Task: estimate the r2SCAN+rVV10 result for monoclinic Tl2Hg3S4 in No. 15 (remark: without LO-TO splitting).
Answer: top zone-centre optical mode 352 1/cm